Simulation summary

EuGe2-type BaSi₂ by LDA → electronic DOS in a window of about ±0.2 eV centered on the Fermi energy 0.372 states/eV per atom, average electron speed at the Fermi level 5.796 10⁵ m/s
ordered In₀.₅Al₀.₅Cl₃ in C2 by LDA → computed direct gap Eg,dir 3.702 eV